Task: estimate the ωB97M-V//ωB97X-D3(BJ) result for loss of H⁺ from gas-phase SnH2I⁺ leaving neutral SnHI (remark: not checked against measurements).
Answer: dissociation energy D_0 7.54 eV

Task: estimate the ωB97M-V//ωB97X-D3(BJ) result for bond cleavage in gaseous GaCl(AsH3)⁻ yielding Ga(AsH3)⁻ and a neutral Cl atom (remark: not checked against measurements).
Answer: dissociation energy D_0 4.68 eV

Task: estimate the ωB97M-V//ωB97X-D3(BJ) result for the gas-phase dissociation MoOCl(NEt2)⁻ → MoCl(NEt2) + O⁻ (remark: not checked against measurements).
Answer: dissociation energy D_0 6.38 eV

Q: What does ωB97M-V//ωB97X-D3(BJ) give for the gas-phase dissociation SiMe2(NiPr2)⁺ → SiMe2 + NiPr2⁺ (rearranged) (remark: not checked against measurements)?
A: The dissociation energy D_0 is 2.67 eV.

Q: What does ωB97M-V//ωB97X-D3(BJ) give for the gas-phase dissociation GeOI⁺ (rearranged) → GeO⁺ + I (remark: not checked against measurements; unsure, as CCSD(T) disagrees)?
A: The dissociation energy D_0 is 2.89 eV.

Task: estimate the ωB97M-V//ωB97X-D3(BJ) result for formation of the MnCl(CO)3⁻ product ion from gas-phase MnCl(CO)4⁻ by CO loss (remark: not checked against measurements; the double hybrid and the other functionals disagree).
Answer: dissociation energy D_0 1.09 eV

Task: estimate the ωB97M-V//ωB97X-D3(BJ) result for the gas-phase dissociation RuCp(SiH3)(CO)2⁻ → RuCp(CO)2⁻ + SiH3 (remark: not checked against measurements).
Answer: dissociation energy D_0 1.66 eV

Task: estimate the ωB97M-V//ωB97X-D3(BJ) result for the gas-phase dissociation ZrCp2Cl2⁻ → ZrCp2Cl⁻ + Cl (remark: not checked against measurements; a ground state's spin is unsure).
Answer: dissociation energy D_0 4.86 eV